r²SCAN ΔSCF on r²SCAN+rVV10 geometries predicts that a C atom (in C8H20MoN3; bonded to 3 H and C; one of 6 alike) of the adsorbed product of the step O-Mo(NtBu)2(NMe2)* + NH3 → O-Mo(NtBu)2(NH2)* + HNMe2 (earlier: Mo(NtBu)2(NMe2)2 binds at O-H and loses NMe2 as HNMe2) on α-cristobalite SiO2(101) with 4.9 Q³ silanols/nm² (surface coverage 0.61 nm⁻²) (remark: its lab check passed, but had no case like this; the product may have lower forms) has a core-level C 1s binding energy (from the vacuum level of the adsorbate-free surface, calibrated to one measured line) of 290.18 eV.